DFT results

| Formula | Symmetry | System | Method | Result |
|---|---|---|---|---|
| Ti3PtSi4 | P21/m | -1.2% uniaxial strain along [100] | DFT-PBE | calculated VBM–CBM gap 0.0 eV |
| BaAl2PbO6 | P4/mmm | - | MACE-MPA-0 (machine-learned potential) | elastic modulus C44 63.91 GPa; ν_VRH 0.329; polycrystalline longitudinal elastic wave velocity vl 5.328 km/s; aggregate shear-wave velocity VS 2.690 km/s; Debye temperature derived from elastic moduli 393.9 K |